Computed values

Calculations on a Sb atom (in ClHOSb; bonded to O and Cl, and to O of the surface) of the adsorbed product of the step O-SbCl2* + H2O → O-SbCl(OH)* + HCl (earlier: SbCl3 binds at O-H and loses Cl as HCl) on OH-terminated α-cristobalite SiO₂(101) bearing 4.9 single Si–OH groups per square nanometer (coverage 0.61 per nm²) with HSE06 ΔSCF on r2SCAN+rVV10 geometries (remark: its lab check passed, but had no case like this; its calibration, in a metal, may not carry over; the product may have lower forms; less sure, as electrons probably drifted into a level that the hole pulls down) yield an EB(Sb 3d5/2) (adsorbate-free surface E_vac = 0, calibrated to one experimental line) of 536.92 eV. Calculations on Si on Ga's site with added H near the interface of Si3N4 on the polar faces of GaN (5.9 Å into the GaN from interface 1, the Ga face, (0001), of GaN against Si3N4) with HSE06 (remark: one site in one model; the passivant doesn't stay bonded at the defect; this method missed its lab check) yield an isotropic 69Ga hyperfine parameter at the most spin-polarized atom in charge state +1 of 1840.3 MHz. With PBEsol, we obtain for Y at the bcc Mo Σ9 (114)[11̄0] symmetric tilt GB (one solute atom per 0.84 nm²) (remark: only its sign in r2SCAN was checked against measurements) a Rice-Wang change in cleavage work per impurity atom (negative when embrittling), impurity at its minimum-energy site on either cleaved surface of -0.80 eV. Calculations on a Mo atom (in C12H31MoN4; bonded to 4 N, and to O of the surface) of reacted Mo(NtBu)2(NMe2)2 (turned into C12H31MoN4 (with H from the slab, on O)) on amorphous Al₂O₃ with a surface OH density of 7.2 nm⁻² (coverage 0.45 per nm²) with r2SCAN on r2SCAN+rVV10 geometries (remark: one small patch, and a learned potential made the glass; the surface is metastable, as it has a lower form; other products may be lower) yield an initial-state Bader charge of Mo (no core hole) of 2.25 e, a q_Bader(Mo) with the core hole (hole charge included) of 1.92 e and a change in adsorbate Bader electron population from the ground state to the core-hole state (overestimates electron transfer) of 0.15. Calculations on NbN (Fm3̄m, #225) (under a constant hydrostatic pressure of 8 GPa, in tension along [100], other stresses relaxed, stress and strain counted from the hydrostatic state) with r2SCAN (remark: in r2SCAN the structure is unstable, or nearly so, even before it's strained) yield a strain perpendicular to both the pulling direction and [010] at 15% axial extension of -2.4 % and a strain perpendicular to both the pulling direction and [010] at 17.5% axial extension of -2.8 %. Calculations on an ordered monolayer of the carboxylic acid C12H24O3 (R-COOH → RCOO* + ½ H2, R = 11-hydroxyundecyl) on (111) face of bare nickel (4.81 molecules per nm², 1 per cell) with rev-vdW-DF2 (remark: this kind of calculation missed its lab check; such tilts were far too large) yield a chain tilt angle from the surface normal of 36 deg. Calculations on a complex of interstitial Fe and a substitutional Au atom (Feᵢ–Au_{Si}) in diamond cubic Si (charge +1, spin 1, about Cs symmetry, nucleus: Si with 4 Si at 2.34 to 2.40 Å and 1 Fe at 2.57 Å, 2.57 Å from the atom with the most spin) with DD-PBE0 on HSE06 geometries (remark: may be spin-contaminated; the isotropic part lacks core polarization) yield an A_iso(²⁹Si) of -10.5 MHz and an axial spin-dipolar term b of the ²⁹Si A-tensor (A∥ = a_iso + 2b) of 2.05 MHz. With r2SCAN+rVV10, we obtain for a surface Mg atom (bonded to 5 O, and to N of the adsorbate; 0.1 Å above the adsorbate-free surface's top heavy atom; one of 2 alike) beside intact adsorbed SiH2(NHtBu)2 on clean MgO(100) slab (coverage 0.71 per nm²) a minimum Mg–O bond length of 2.02 angstrom, a maximum bond distance r_max(Mg–O) of 2.23 angstrom and a d(Mg–N_ads) of 2.39 angstrom. Calculations on a C atom (in C5H14NOSn; bonded to H, 2 C and Sn) of the adsorbed product of the step O-Sn(iPr)(NMe2)2* + H2O → O-Sn(iPr)(NMe2)(OH)* + HNMe2 (earlier: Sn(iPr)(NMe2)3 binds at O-H and loses NMe2 as HNMe2) on (0001)-oriented wurtzite-phase ZnO, surface-hydroxylated to 5.6 bridging OH groups/nm² (coverage 0.92 per nm²) with PBEsol ΔSCF on r2SCAN+rVV10 geometries (remark: not checked against measurements; the slab has an unscreened polarization field; the product may have lower forms) yield a core-level C 1s binding-energy shift (relative to C bonded to H, 2 C and Sn in gaseous Sn(iPr)(NMe2)3) of -2.18 eV. With r2SCAN, we obtain for an O atom (bonded to 3 In and 1 Ga; 2.77 Å from the defect) at an O vacancy holding one H (charge -1; as H on metal; the missing O was bonded to 4 In; nearest metals In at 2.0 Å, In at 2.5 Å, In at 2.5 Å, Ga at 2.7 Å and In at 3.2 Å) in amorphous In-Ga-Zn oxide (In:Ga:Zn = 10:1:1) (remark: not checked against measurements; a learned potential made the glass; it may ionize in a larger cell; metals trap two of the electrons, and in HSE06 such forms are almost never as stable as charge +1; includes a lasting rearrangement of the glass; without the cell's charged background, about 0.2 eV higher per unit of positive charge; with the core hole its sign may differ) an initial-state chemical shift of the O 1s binding energy from its mean in the defect-free film of -0.32 eV and an initial-state O 1s core-level binding energy shift relative to the same atom in the defect-free structure of -0.26 eV. Calculations on a Sb substitutional on Ti (Sb_{Ti}) in rhombohedral BaTiO₃ with HSE06 (remark: this charge state isn't settled) yield a shortest Sb–O bond length, q = +1 of 1.97 angstrom, a Sb displacement from the ideal lattice site, charge state +1 of 0.17 angstrom, a shortest Sb–O bond length, q = 0 of 1.97 angstrom, a Sb displacement from the ideal lattice site, charge state 0 of 0.20 angstrom, a shortest Sb–O bond length, q = -1 of 2.04 angstrom and a Sb displacement from the ideal lattice site, charge state -1 of 0.19 angstrom. Calculations on C on O's site next to N on O's site in beta-Ga2O3 (C2/m) (charge +1, at a 3-fold site of O, C1 symmetry, atom: the defect's C, with 1 N and 2 Ga as neighbours) with r2SCAN yield a single-atom spring constant k_max along the stiffest direction with all other atoms clamped of 56.2 eV/Å², an on-site force constant along the intermediate principal axis (all other atoms fixed) of 25.4 eV/Å² and a smallest eigenvalue of the on-site force-constant matrix with all other atoms held fixed of 9.98 eV/Å². With r2SCAN+rVV10, we obtain for a C atom (bonded to 2 H, N and C) of intact adsorbed (3-aminopropyl)triethoxysilane on Ru(0001)-(2×2) with 0.25 ML of O in hcp sites (coverage 0.57 per nm²) a minimum C–H bond length of 1.09 angstrom, a maximum bond distance r_max(C–H) of 1.10 angstrom, a carbon–nitrogen bond length of 1.49 angstrom, an interatomic distance between bonded C atoms of 1.52 angstrom and a height z (z = 0 at the top heavy atom of the adsorbate-free surface) of 2.1 angstrom. Calculations on Zn/β-Si₃N₄(0001) (single adatom, clean surface) (unreacted with the surface) with PBEsol (remark: the same calculation in r2SCAN+rVV10 missed its lab check; the intact adatom is only metastable; the surface is metastable, as it has a lower form) yield an energy gain on adsorption of an isolated atom, E(slab) + E(free atom) − E(adatom/slab) of 1.67 eV. Calculations on gaseous NbMe2 (name: dimethylniobium) with binary-encounter-Bethe (BEB) theory on G0W0 levels//ωB97X-D3(BJ) (remark: not checked against measurements) yield a total ionisation cross section σ_ion for 8 eV electrons of 0.342 Å², a total ionisation cross section σ_ion for 10 eV electrons of 1.25 Å², a total ionisation cross section σ_ion for 12 eV electrons of 2.50 Å², a total ionisation cross section σ_ion for 15 eV electrons of 4.45 Å², a total ionisation cross section σ_ion for 20 eV electrons of 7.58 Å² and a total ionisation cross section σ_ion for 30 eV electrons of 11.3 Å². With r2SCAN, we obtain for O on P's site next to O on P's site in zinc-blende InP (F-43m) (charge +2, C2v symmetry, local vibrational mode: the 3rd highest of 6, shared by the defect's O and O) (remark: the structure may be metastable in r2SCAN) an E_kin(atom)/E_kin(mode) for the other of the two O atoms in the defect of 0.46, a kinetic energy distribution (KED) fraction for one of the two O atoms in the defect of 0.45, a normalized kinetic energy distribution (KED) weight in the mode for a neighboring In atom 2.19 Å away from the defect's O of 0.03 and a displacement angle θ relative to ⟨111⟩ (other O of the two in the defect) of 18 deg. With PBEsol, we obtain for a 6-atom silver nucleus on the surface of monolayer MoSe₂ (lowest form found, unreacted with the surface) (remark: the same calculation in r2SCAN+rVV10 missed its lab check) an Eb = [n E_adatom/slab − E_cluster/slab − (n − 1) E_slab]/n of 1.12 eV, an adatom detachment energy (one atom, final state an isolated adatom) of 1.97 eV, an excess energy per atom relative to the bulk metal of 1.15 eV, a mean adsorption energy per atom relative to free atoms (positive = exothermic) of 1.94 eV, an energy required to break up into separate 4- and 2-atom clusters on the surface of 2.16 eV and an energy required to break up into separate 3- and 3-atom clusters on the surface of 2.44 eV. With r2SCAN, we obtain for an O atom (bonded to 3 In at 2.03 to 2.16 Å) in a-In₂O₃ (defect-free, quenched sample 5) (remark: such values missed their lab check; a learned potential made the glass) a C_Q (e²qQ/h) of ¹⁷O of 4.37 MHz and an EFG tensor asymmetry of 0.81. With HSE06 ΔSCF on r2SCAN+rVV10 geometries, we obtain for an F atom (bonded to C, and to Hf of the surface) of intact adsorbed CHF3 on a-HfO₂ with F coverage of 6.7 nm⁻² (coverage 0.84 per nm²) (remark: its lab check passed, but had no case like this; one small patch, and a learned potential made the glass; the surface is metastable, as it has a lower form) an EB(F 1s) (adsorbate-free surface E_vac = 0, calibrated to one experimental line) of 694.28 eV. With r2SCAN, we obtain for an O atom (of a hydroxyl; neighbours Ga at 1.91 Å (which has 4 O), Ga at 2.12 Å (5 O); H at 0.967 Å; 0.97 Å from the defect) at interstitial H (charge -1; as a hydroxyl; nearest metals Ga at 2.6 Å, Ga at 2.7 Å, In at 2.9 Å, Ga at 3.0 Å and Ga at 3.4 Å) in a-InGaZnO₄ (remark: such values missed their lab check; a learned potential made the glass; metals trap two of the electrons, and in HSE06 such forms are almost never as stable as charge +1; includes a lasting rearrangement of the glass) a C_Q (e²qQ/h) of ¹⁷O of -6.88 MHz and an EFG tensor asymmetry of 0.67. Calculations on C on N's site next to Mg on Al's site in wurtzite AlN (P63mc) (charge +1, spin 1/2, about C1 symmetry, nucleus: Al with 3 N at 1.86 to 1.88 Å and 1 C at 1.93 Å, 1.93 Å from the atom with the most spin) with r2SCAN on HSE06 geometries (remark: this charge is never the stable one; the isotropic part lacks core polarization) yield a ²⁷Al Fermi contact coupling A_iso of -27.7 MHz and an axial part b of the aluminum-27 hyperfine interaction (A∥ = A_iso + 2b) of -0.45 MHz. With HSE06, we obtain for an O vacancy near the interface of orthorhombic HfO2(100) on amorphous SiO2 (4.6 Å into the amorphous SiO2 from interface 2, at a site bonded to 2 Si) (remark: one site in one model; a metastable level; this method missed its lab check; includes rebonding) an unrelaxed +1 → 0 transition level above the valence band of orthorhombic HfO₂ of 5.75 eV, a lattice relaxation energy following the vertical +1 → 0 transition of 5.01 eV and a ΔQ (+1/0) of 12.9 amu^½ Å. With r2SCAN+rVV10, we obtain for the ligand transfer F* + Si(CH3)3(NMe2) → NMe2* + SiF(CH3)3, which hands NMe2 to a top In atom (originally bonded to 6 F) on InF₃ (011̄2) (1.17 nm² cell) a N-In distance of the newly formed bond in the product of 2.23 angstrom. With r2SCAN+rVV10, we obtain for the reaction Te (adatom) + Si (top layer) → Te (top layer) + Si (adatom) (incorporation of an adatom) on clean Si(001)-(2×1) under −3.0% biaxial strain (2.22 nm² cell) a mean adatom–host bond distance for tellurium of 2.52 angstrom and an average Te–host bond length for Te in the top layer of 2.62 angstrom. Calculations on interstitial Cr in B-Nb2O5 (C2/c) (with the pure elements as reservoirs) with HSE06 (remark: a lower state may be missing; a hybrid suits this metal reservoir poorly; not checked against measurements) yield a formation energy ΔEf with the Fermi level at the center of the bandgap of -5.11 eV, a thermodynamically stable charge state at EF = E_VBM + Eg/2 of 3 e, a defect formation energy of the +5 charge state for EF at the valence band edge of -13.47 eV, a defect formation energy of the +4 charge state for EF at the valence band edge of -12.57 eV, a defect formation energy of the +3 charge state for EF at the valence band edge of -11.23 eV and a defect formation energy of the +2 charge state for EF at the valence band edge of -7.51 eV. With LAK on r2SCAN geometries, we obtain for an O atom (bonded to 1 In and 2 Ga; 3.41 Å from the defect) at interstitial H (charge -1; as H on metal; nearest metals Zn at 1.6 Å, Zn at 1.8 Å, Zn at 3.0 Å, Zn at 3.6 Å and Ga at 3.7 Å) in amorphous phase of In-Ga-Zn-O with 3:1:2 cation stoichiometry (remark: such values missed their lab check; a learned potential made the glass; usually not the lowest form at this charge; includes a lasting rearrangement of the glass) a C_Q (e²qQ/h) of ¹⁷O of 4.72 MHz. Calculations on SiI₂N(CH₃)₂* → SiIN(CH₃)₂* + I* on the Si/Ti-terminated C54-TiSi₂(131) surface (lattice parameters a < b < c) with optB88-vdW//rev-vdW-DF2 (remark: not checked against measurements; an adsorbate has partly split; a bond is so stretched that an adsorbate may be little more than its pieces) yield a ΔEr (each adsorbed species calculated separately) of -1.30 eV. With RPBE on r2SCAN+rVV10 geometries, we obtain for a shorted capacitor of wurtzite Al0.75Y0.25N (0001) between Co(0001) electrodes (8 cation planes thick, ordered alloy with zigzag chains of the rarer cation, hcp Co strained to fit the film, abrupt single-domain model) (remark: the same calculation in HSE06 missed its lab check) an EC − EF at the interface that the polarisation points away from of 1.16 eV, a Φn (P pointing toward the interface) of 1.42 eV, a hole injection barrier at the electrode from which the polarization points away of 1.69 eV and a Schottky barrier for holes ΦBp (P toward the contact) of 1.43 eV. With HSE06 (relaxed in HSE06), we obtain for chlorine substituting for oxygen in amorphous indium gallium zinc oxide (In:Ga:Zn = 3:1:1) (at an O site originally bonded to Ga at 1.83 Å, In at 2.07 Å, In at 2.20 Å) (remark: a learned potential made the glass; not checked against measurements; one site in one model; includes a lasting rearrangement of the glass) a Fermi level, counted upwards from the conduction band minimum, at which the ion takes two electrons and parts into a neutral O vacancy and a distant ion (charge +1) of 0.85 eV. With harmonic transition-state theory on rev-vdW-DF2, we obtain for the reaction Ni(CH2CHCH2)* → Ni* + CH2CHCH2* on Si-terminated NiSi2(111) precovered with 15.6 Ni per nm² (1.15 nm² cell) (remark: this method missed its lab check on clean surfaces' barriers; the saddle has no imaginary mode on a rigid slab; DFT didn't follow the whole path) a log10 k_fwd (s⁻¹) at 200 °C of 0.1, a log10 k_fwd (s⁻¹) at 300 °C of 2.1, a log10 k_fwd (s⁻¹) at 400 °C of 3.6 and a log₁₀(k_−1/s⁻¹), reverse step, per site with θ = 1 for each reacting adsorbate, T = 300 °C of 7.6. With r2SCAN, we obtain for an O atom (bonded to 1 In, 1 Ga and 2 Zn at 1.98 to 2.15 Å) in amorphous phase of In-Ga-Zn-O with 2:1:3 cation stoichiometry (defect-free, quenched sample 3) (remark: such values missed their lab check; a learned potential made the glass; the sign means little, as η is near 1) a C_Q (e²qQ/h) of ¹⁷O of 2.44 MHz and an EFG tensor asymmetry of 0.92. With r2SCAN, we obtain for 3C-SiC (F-43m) with Be on 6.25% of the Si sites (3.0×10²¹ cm⁻³) (periodic array of neutral dopants, at the undoped r2SCAN lattice, site symmetry -43m, no spin-orbit coupling) (remark: the same calculation in HSE06 missed its lab check; another form is close in energy, and other methods may prefer it) a theoretical energy gap change of the dopant-free host with an equal number of holes in a homogeneous neutralizing background of 0.153 eV, a hole optical effective mass (undoped host, same hole concentration, jellium background) of 0.778 m_0 and an unscreened plasma energy Ep of the host crystal with the same hole density compensated by jellium instead of dopant ions of 3.27 eV.